amorphous Si3N4 with 4.3 NH2 and 4.3 NH per nm², reaction [C2F3O2]* + HfCl4 → Cl* + [C2F3O2]HfCl3 at a full inhibitor layer of CF3COOH (bound by CF3COOH + NH2* → C2O2F3* + NH3; 3.4 per nm²), 1.16 nm² cell by r2SCAN+rVV10 (remark: one patch of a glass that a learned potential made; the slab has a lower form) => d_TS(Hf–O), reacting atoms 2.24 Å, d_TS(Cl–Si), reacting atoms 2.22 Å, d_TS(Hf–Cl), reacting atoms 2.65 Å, d_TS(O–Si), reacting atoms 2.19 Å
bare Ru(0001), reaction [C5H7O2]* + HfCp2Cl2 → Cl* + [C5H7O2]Hf(C5H5)2Cl* (HfCp2Cl2 = dichlorobis(cyclopentadienyl)hafnium) at a full inhibitor layer of acetylacetone (enol) (bound by Hacac → C5H7O2* + ½ H2; 2.5 per nm²), 1.57 nm² cell by r2SCAN+rVV10 (remark: an unconfirmed saddle) => d_TS(Hf–O), reacting atoms 3.11 Å, d_TS(Hf–Cl), reacting atoms 2.58 Å, d_TS(Cl–Ru), reacting atoms 2.60 Å
amorphous SiO2 with 4.1 OH per nm², reaction [C2F3O2]* + Hf(NMe2)4 → NMe2* + [C2F3O2]Hf(NMe2)3 (Hf(NMe2)4 = tetrakis(dimethylamido)hafnium) at a full inhibitor layer of CF3COOH (bound by CF3COOH + OH* → C2O2F3* + H2O; 3.4 per nm²), less one molecule per cell,, 1.45 nm² cell by r2SCAN+rVV10 (remark: an unconfirmed saddle; one patch of a glass that a learned potential made; the slab has a lower form) => d_TS(Hf–O), reacting atoms 3.97 Å, d_TS(N–Si), reacting atoms 2.81 Å, d_TS(Hf–N), reacting atoms 2.12 Å, d_TS(O–Si), reacting atoms 1.67 Å
OH-terminated wz-CoO(0001), 5.7 bridge-bonded OH per nm², a model for cobalt's native oxide, reaction HfCl4 → HfCl3* + Cl* at a full inhibitor layer of acetic acid (bound by AcOH + OH* → C2H3O2* + H2O; 5.7 per nm²), 1.40 nm² periodic slab model by r2SCAN+rVV10 (remark: an unconfirmed saddle) => d_TS(Hf–O), reacting atoms 2.82 Å, d_TS(Cl–Co), reacting atoms 2.48 Å, d_TS(Hf–Cl), reacting atoms 2.63 Å